Crystal  Symmetry  System  Functional  Theoretical electronic band gap [eV]
Ni₂MgTe₃  P6₃22, hexagonal  +1.6% (0001) biaxial strain, out-of-plane dimension fixed  HSE06  0.0